r2SCAN+rVV10 gives the reaction Hf(NMe2)4 → HfC8H24N4(H)* (in which the surface's O-H bond parts, with what it took from the surface in brackets; Hf(NMe2)4 = tetrakis(dimethylamido)hafnium) at a full inhibitor layer of imidazole (bound by imidazole + OH* → C3H3N2* + H2O; 3.3 per nm²) on amorphous HfO2 with 6.7 OH per nm² (1.19 nm² cell) (remark: not checked against measurements; one patch of a glass that a learned potential made) a ΔE_rxn (separated reactants → adsorbed products) of -1.92 eV.